DFT results

WTiMo2Se7S (space group P1), close pair | rVV10 | density of states within about 0.4 eV of the Fermi level: 0.408 states/eV per atom | interaction energy of the pair (negative for attraction): 0.031 eV
SnNiCuAg(010) slab (space group Ama2, #40), t_film = 4.5 Å | HSEsol | work function: 4.61 eV
Zr2Pt9Sn (space group P4/mmm), Ni substituting for Pt (site 2 of 4), 1 in 18 | r2SCAN+rVV10 | density of states within about 0.4 eV of the Fermi level: 0.237 states/eV per atom
In2AlAs3 (space group C2), (100) surface, 6.3 Å film | HSE12 | calculated band gap: 1.13 eV